cubic Li2AuCd (space group Fm-3m, No. 225), Ag dopant on a Cd site (AgCd), 1 in 8 by r2SCAN → DOS within ~0.4 eV of E_F 0.279 states/eV per atom
trigonal TaNbN2Br2 (space group P3m1, No. 156) by PBE → DOS within ~0.4 eV of E_F 0.448 states/eV per atom
pyrite-type platinum dibismuthide (space group Pa-3, No. 205) by vdW-DF-cx → DOS within ~0.4 eV of E_F 0.374 states/eV per atom
tetragonal CuPt (space group P4/mmm, No. 123) by SCAN (remark: doubtful) → DOS within ~0.4 eV of E_F 0.760 states/eV per atom